{"formula": "Ta2Mn3OsC", "sg": "P4/mmm", "xc": "r2SCAN, from the Fermi surface", "mean plasma frequency [eV]": 3.79}
{"formula": "HgSbAsS4", "sg": "P1", "xc": "r2SCAN+rVV10", "magnetic moment per atom [μB per atom]": 0.00}
{"formula": "Cu3GaTe2I2", "sg": "#115", "xc": "r2SCAN with spin-orbit coupling", "linear spin-splitting coefficient at the valence band maximum (r2SCAN) [eV Å]": 0.18, "r2SCAN VBM valley splitting [meV]": 0.000}
{"formula": "L-SbOF", "sg": "Pnma", "xc": "r2SCAN+D4", "D_calc [g/cm3]": 5.30}
{"formula": "Cu4Mg3Ta2O10", "sg": "#12", "xc": "r2SCAN meta-GGA", "calculated energy gap [eV]": 1.88}
{"formula": "LiAgCeCl6", "sg": "#149", "xc": "r2SCAN+rVV10", "D_calc [g/cm3]": 3.49, "energy relative to competing phases [meV atom⁻¹]": 17, "atomisation energy per atom [eV atom⁻¹]": 3.77}
{"formula": "LiIrPtGa", "sg": "F-43m", "xc": "phonons alone in PBEsol, at 300 K", "electron λ_mfp(300 K) [nm]": 36.2}
{"formula": "CaTiN2", "sg": "Pmmn", "xc": "r2SCAN+rVV10", "magnetic moment per atom [μB per atom]": 0.00}
{"formula": "SrHgSeS", "sg": "#8", "case": "element: Sr", "xc": "r2SCAN, harmonic", "frequency of the lowest-lying optic mode at the Brillouin-zone centre (r²SCAN, imaginary taken as negative) [cm^-1]": 51, "largest vibrational wavenumber at the Brillouin-zone centre (r2SCAN, LO shift omitted) [cm^-1]": 346, "lowest cell-doubling phonon frequency (r2SCAN, negative if imaginary) [cm^-1]": 15, "r2SCAN most negative phonon frequency (0 if no imaginary modes) [cm^-1]": 0, "highest phonon frequency calculated with r2SCAN [cm^-1]": 374, "phonon DOS centroid (r2SCAN) [cm^-1]": 129}
{"formula": "Li2BeSe2", "sg": "#72", "xc": "r2SCAN+rVV10", "mean atomic volume [Å³/atom]": 18.3}
{"formula": "Ca4Y2NiPt", "sg": "#38", "xc": "r2SCAN meta-GGA", "E_f [eV atom⁻¹]": -0.33}
{"formula": "bismuth sesquioxide (Bi2O3)", "sg": "#164", "lab value": "Bi2O3 (phase not stated): band gap = 2.8 eV (n-type)", "xc": "HSE06 hybrid DFT", "calculated energy gap [eV]": 1.97}
{"formula": "Na5AsS4F2", "sg": "#38", "xc": "r2SCAN meta-GGA", "max. k_t² [%]": 4.6, "piezoelectric charge coefficient d_33 along the direction of its maximum [pC/N]": 14.1, "highest longitudinal piezoelectric stress constant [C/m²]": 0.36, "maximum e31,f [C/m²]": 0.55, "largest g_33 over all crystal orientations [mV m/N]": 189.3, "maximum energy harvesting figure of merit e31,f²/ε [GPa]": 4.5}
{"formula": "CsNa(BF4)2", "sg": "#148", "xc": "r2SCAN meta-GGA", "ε_∞": 1.79, "lowest optic-mode frequency ω_opt,min [cm^-1]": 54, "maximum zone-center phonon frequency with LO-TO splitting [cm^-1]": 1143, "reciprocal effective permittivity for polarons (1/ε∞ − 1/ε0)": 0.320}
{"formula": "trigonal dilithium hexafluorozirconate", "xc": "r2SCAN meta-GGA", "bulk modulus B [GPa]": 66}
{"formula": "PtBrCl2", "sg": "#12", "xc": "r2SCAN+rVV10", "mean atomic volume [Å³/atom]": 24.4}
{"formula": "cesium metazirconate (Cs2ZrO3)", "sg": "#63", "xc": "r2SCAN+rVV10", "calculated min. direct gap [eV]": 4.41}
{"formula": "LiPdAgSb", "sg": "#216", "xc": "r2SCAN meta-GGA", "magnetic moment per atom [μB per atom]": 0.00}
{"formula": "MgPo6Te2", "sg": "P4/nmm", "xc": "r2SCAN meta-GGA", "magnetic moment per atom [μB per atom]": 0.00}
{"formula": "zinc germanium diphosphide (ZnGeP2)", "sg": "#33", "xc": "r2SCAN meta-GGA", "magnetic moment per atom [μB per atom]": 0.00}
{"formula": "PbGe2Br3Cl3", "sg": "#1", "xc": "r2SCAN+rVV10", "static dielectric constant κ": 22.2}
{"formula": "CaCdPI", "sg": "#186", "case": "gap: HSE06, wavelength: 589, thickness: 500", "xc": "an independent-particle absorption spectrum (r2SCAN, shifted to HSE06's gap)", "calculated blueshift of the optical absorption onset from the electronic band gap [eV]": 0.04, "index of refraction at 589 nm": 2.80, "birefringence (λ = 589 nm)": 0.258}
{"formula": "monoclinic lanthanum dititanate", "lab value": "band gap = 3.8 eV (monoclinic perovskite)", "xc": "HSE06 hybrid DFT", "calculated min. direct gap [eV]": 4.50}
{"formula": "LuTiTaO6", "sg": "#143", "xc": "HSE06 hybrid DFT", "mean atomic volume [Å³/atom]": 12.1}
{"formula": "LuTc4P2", "sg": "#65", "xc": "r2SCAN meta-GGA", "E_f [eV atom⁻¹]": -0.75}
{"formula": "Ta2ReTc", "sg": "#225", "xc": "GGA-PBEsol", "electrical resistivity of a square nanowire 8 nm wide at room temperature (with SOC) [μΩ cm]": 22.5}
{"formula": "LiBePdBr5", "sg": "#6", "case": "compare: mixture", "xc": "RPBE", "volume calculated with the RPBE functional [Å³/atom]": 39.65, "formation energy computed using the RPBE functional [eV atom⁻¹]": -0.887}
{"formula": "Ba2Au", "sg": "#166", "xc": "r2SCAN meta-GGA", "E_f [eV atom⁻¹]": -0.55}
{"formula": "SnSbSe2Cl", "sg": "R3m", "xc": "HSE06 hybrid DFT", "calculated min. direct gap [eV]": 1.21}
{"formula": "Rb2NbVO6", "sg": "#12", "xc": "HSE06 hybrid DFT", "calculated min. direct gap [eV]": 4.68}
{"formula": "Ta4VWRu2", "sg": "#139", "xc": "r2SCAN+rVV10", "largest site-resolved magnetic moment [μ_B]": 0.26, "μ_0M [T]": 0.03, "unsigned degree of spin polarisation at E_F [%]": 4, "energy change from FM to the most stable non-FM ordering [meV per magnetic atom]": 3}
{"formula": "Sc3Mg2In", "sg": "#164", "xc": "anisotropic Eliashberg theory in r2SCAN", "r2SCAN superconducting critical temperature from the anisotropic Eliashberg equations [K]": 0.0}